According to hybrid DFT (HSE06), the Nb-Pt compound NbPt (space group P4/mmm) has a volume per atom of 16.0 Å³ per atom.
According to DFT (r2SCAN), the Ta-Nb-Au compound TaNbAu<sub>3</sub> (space group Cmcm) has a volume per atom of 17.4 Å³ per atom.
At the r2SCAN+SOC level, the Ca-Ir-Al compound CaIrAl<sub>3</sub> (space group I4mm) shows a volume per atom of 19.5 Å³ per atom.
According to PET-MAD-S 1.6+D3(BJ) (machine-learned potential), HHgCl<sub>3</sub> (space group P-1) has a volume per atom of 24.7 Å³ per atom.
At the PET-OMAD-S (machine-learned potential) level, ordered Sc<sub>0.75</sub>Ga<sub>0.25</sub>N (space group Cmmm) (-1% biaxial strain in the (010) plane) shows a volume per atom of 10.6 Å³ per atom.
At the hybrid DFT (HSE06) level, SnMn4Y2Si3 (space group Amm2) (remark: doubtful) shows a volume per atom of 19.2 Å³ per atom.
At the DFT (PBEsol) level, Sr2ZnCuAs2 (space group P-6m2) shows a volume per atom of 22.5 Å³ per atom.
According to rVV10, chalcopyrite CuBSe2 (space group I-42d) has a volume per atom of 17.7 Å³ per atom.